First-principles data

formula, system, method, remark, ionization rate constant K_iz for Maxwellian electrons at T_e = 2 eV [m³/s], ionization rate constant K_iz for Maxwellian electrons at T_e = 3 eV [m³/s], ionization rate constant K_iz for Maxwellian electrons at T_e = 5 eV [m³/s], ionization rate constant K_iz for Maxwellian electrons at T_e = 10 eV [m³/s]
gaseous CF3OCHF2, name: difluoromethyl trifluoromethyl ether, binary-encounter-Bethe (BEB) theory on G0W0 levels//ωB97X-D3(BJ), not checked against measurements, 1.8e-17, 3.4e-16, 4.3e-15, 3.8e-14
gaseous SiPhF2, name: difluoro(phenyl)silicon, binary-encounter-Bethe (BEB) theory on G0W0 levels//ωB97X-D3(BJ), not checked against measurements, 4.9e-16, 3.7e-15, 2.3e-14, 1.2e-13
gaseous NbMe2, name: dimethylniobium, binary-encounter-Bethe (BEB) theory on G0W0 levels//ωB97X-D3(BJ), not checked against measurements, 1.4e-15, 7.3e-15, 3.3e-14, 1.3e-13
gaseous AsOBr2, name: dibromooxoarsenic, binary-encounter-Bethe (BEB) theory on G0W0 levels//ωB97X-D3(BJ), not checked against measurements, 3.1e-16, 2.8e-15, 1.9e-14, 9.7e-14
gaseous Mo(NtBu)F, name: (tert-butylimido)fluoromolybdenum, binary-encounter-Bethe (BEB) theory on G0W0 levels//ωB97X-D3(BJ), not checked against measurements, 6.5e-16, 4.7e-15, 2.8e-14, 1.4e-13
gaseous AlH3(NHMe2), name: (dimethylamine)trihydridoaluminium, binary-encounter-Bethe (BEB) theory on G0W0 levels//ωB97X-D3(BJ), not checked against measurements, 3.9e-16, 3.1e-15, 1.9e-14, 9.7e-14
gaseous ZrF4(NCMe), name: (acetonitrile)tetrafluorozirconium, binary-encounter-Bethe (BEB) theory on G0W0 levels//ωB97X-D3(BJ), not checked against measurements, 6.3e-17, 9.5e-16, 9.8e-15, 7e-14
gaseous nBuNH2, name: butylamine, binary-encounter-Bethe (BEB) theory on G0W0 levels//ωB97X-D3(BJ), not checked against measurements, 2.6e-16, 2.4e-15, 1.7e-14, 9.5e-14
gaseous ZnH(OH), name: hydrido(hydroxo)zinc, binary-encounter-Bethe (BEB) theory on G0W0 levels//ωB97X-D3(BJ), not checked against measurements, 9e-17, 8.5e-16, 6e-15, 3.3e-14
gaseous CF3CH=CHCF3, "name: (E)-1,1,1,4,4,4-hexafluoro-2-butene", binary-encounter-Bethe (BEB) theory on G0W0 levels//ωB97X-D3(BJ), not checked against measurements, 4.8e-17, 6.7e-16, 7.2e-15, 5.6e-14
gaseous CrCl4, name: chromium tetrachloride, binary-encounter-Bethe (BEB) theory on G0W0 levels//ωB97X-D3(BJ), not checked against measurements, 2.5e-16, 2.6e-15, 2e-14, 1.1e-13
gaseous InCl3(NCMe), name: (acetonitrile)trichloroindium, binary-encounter-Bethe (BEB) theory on G0W0 levels//ωB97X-D3(BJ), not checked against measurements, 4.5e-16, 4.1e-15, 2.8e-14, 1.4e-13